Crystal	Symmetry	Case	Functional	Remark	⁹¹Zr Fermi contact term A_iso [MHz]
monoclinic ZrO2	P21/c	La on Zr's site next to Si on Zr's site, charge 0, spin 1/2, about C1 symmetry, nucleus: Zr with 7 O at 2.06 to 2.28 Å, 2.19 Å from the atom with the most spin	PBEsol on HSE06 geometries	a lower, rearranged state exists; the isotropic part is numerically unsure by about 3 MHz; the isotropic part lacks core polarization	6.56
ordered Hf0.5Zr0.5O2	Pc, No. 7	W_Hf-Al_Zr, polar orthorhombic phase, Hf and Zr in alternate (001) planes, charge -3, spin 1, about C1 symmetry, nucleus: Zr with 7 O at 2.04 to 2.29 Å, 3.44 Å from the atom with the most spin	PBEsol on HSE06 geometries	hardly checked against measurements for such a metal; the isotropic part is numerically unsure by about 3 MHz; the isotropic part lacks core polarization	-7.46
monoclinic hafnium(IV) oxide	P21/c, No. 14	Zr_Hf-Sc_Hf, charge 0, spin 1/2, about C1 symmetry, nucleus: Zr with 7 O at 2.02 to 2.28 Å, part of the defect, 3.77 Å from the atom with the most spin	PBEsol on HSE06 geometries	the isotropic part is numerically unsure by about 3 MHz; the isotropic part lacks core polarization	1.24
ZrSiO4	I41/amd	Al on Si's site next to Al on Si's site, charge -1, spin 1/2, about Cs symmetry, nucleus: Zr with 8 O at 2.08 to 2.32 Å, 2.22 Å from the atom with the most spin	r2SCAN on HSE06 geometries	this charge is never the stable one; the isotropic part is numerically unsure by about 3 MHz; the isotropic part lacks core polarization; in a test radical the isotropic part was over 25% off the all-electron value	7.58